{"compound": "β-Si3N4(0001) with 6.0 F and 6.0 NH per nm²", "system": "recoil ejection of NH from the surface, kick 50° from the outward normal at a random open azimuth to the group NH as a whole, which has 2 N-Si bonds to the surface and whose N lies 1.32 Å below the highest atom, 1.50 nm² cell at 0 K, one trajectory after a recoil of 11.63 eV", "method": "r2SCAN molecular dynamics", "kinetic energy of the NH along the normal (at 7.16 fs) [eV]": 2.75, "kinetic energy of the NH along the normal (at 19.71 fs) [eV]": 0.59, "kinetic energy of the NH along the normal (at 43.71 fs) [eV]": 0.34, "kinetic energy of the NH along the normal (at 64.84 fs) [eV]": 0.61, "kinetic energy of the NH along the normal (at 80.56 fs) [eV]": 1.00, "kinetic energy of the NH along the normal (at 94.06 fs) [eV]": 1.23}